Crystal & Case & Functional & Remark & Result \\
\hline
α-cristobalite SiO₂ (101) with silanol number αOH = 4.9 nm⁻² (single silanols) & O atom (in Cl2HHfO2; bonded to O and Hf; accepting an H bond from O) of the adsorbed product of the step O-HfCl3* + H2O2 → O-HfCl2(OOH)* + HCl (earlier: HfCl4 binds at O-H and loses Cl as HCl), adsorbed at an areal density of 0.61/nm² & r2SCAN ΔSCF on r2SCAN+rVV10 geometries & its lab check passed, but had no case like this; the product may have lower forms; less sure, as electrons probably drifted into a level that the hole pulls down & BE(O 1s) relative to E_vac of the surface prior to adsorption (single-line experimental calibration) 539.16 eV; O 1s BE shift from the substrate signal 1.19 eV; relaxation contribution to the O 1s chemical shift with respect to the substrate peak -0.34 eV \\
surface-hydroxylated m-HfO₂(1̄11) (2.3 OH_t and 2.3 OH_br per nm²) & surface O atom (bonded to H and Hf, and to Zn of the adsorbate; 0.1 Å above the adsorbate-free surface's top heavy atom) beside the adsorbed product of the step O-H* + ZnEt2 → O-ZnEt* + C2H6, adsorbed at an areal density of 0.76/nm² & PBEsol ΔSCF on r2SCAN+rVV10 geometries & its lab check passed, but had no case like this; the product may have lower forms & BE(O 1s) relative to E_vac of the surface prior to adsorption (single-line experimental calibration) 536.42 eV; O 1s BE shift from the substrate signal 1.07 eV \\
clean surface of Al₂O₃ in the amorphous phase & surface O atom (bonded to 3 Al; 1.3 Å below the surface's top heavy atom; one of 8 alike) & HSE06 ΔSCF on r2SCAN+rVV10 geometries & one small patch, and a learned potential made the glass & O 1s CEBE (vs. vacuum, calibrated to one measured line) 537.52 eV; O 1s BE shift from the substrate signal 0.69 eV \\